Calculated properties

compound	symmetry	method	volume [Å³/atom]
monoclinic GaCrS3	C2/c, No. 15	r2SCAN	18.8
CaHf4(PO4)6	R-3	r2SCAN	14.4
orthorhombic Ac2Ag2In	Cmmm, No. 65	r2SCAN	29.6
tetragonal TaNi9Si2	P4/mmm, No. 123	r2SCAN	10.9